a-InGaZnO4 (cooling rate 3 K/ps), H atom (of a hydroxyl; nearest O at 0.982 and 1.85 Å; its O has Ga at 1.95 Å (which has 5 O), In at 2.14 Å (6 O)) at interstitial H (charge +1; as a hydroxyl; nearest metals Ga at 2.3 Å, Ga at 2.7 Å, In at 2.8 Å, Zn at 2.9 Å and In at 3.0 Å); DFT-r2SCAN (remark: such values missed their lab check, which had only other elements; a learned potential made the glass; includes a lasting rearrangement of the glass); quadrupole coupling C_Q of ²H: 0.244 MHz; field-gradient asymmetry η: 0.04